Calculated properties

- interstitial Cu at the Σ13 (510)[001] symmetric tilt grain boundary in rock-salt TiN, solute concentration at the boundary of 1 atom/0.91 nm²: RPBE (remark: not checked against measurements) minimum segregation energy over all sites, referenced to an interstitial site in bulk TiN (negative = attractive) -6.74 eV